First-principles data

According to DD-r²SCANH with spin-orbit coupling, zirconium germanate in I4_1/amd has a computed bandgap of 7.4 eV.
At the r²SCAN+U level, NiAs2O6 in P-31m shows a formation energy per atom of -1.4 eV/atom.
At the r²SCAN level, SrAl4 in I4/mmm shows an intermediate-to-maximum principal plasma frequency ratio of 1, a solar absorptivity of a planar surface of 40 %, a T_vis (daylight, 10 nm thick film) of 13 %, a plasmonic figure of merit −ε′/ε″ at 350 nm of 1.10, a reflectivity at 350 nm of 72 % and a polarised reflectance contrast ΔR at 350 nm of 6 points.
According to TASK, NaPtSeS in C2/m has an excess of the minimum direct energy gap over Eg (DFT, TASK functional) of 0.20 eV.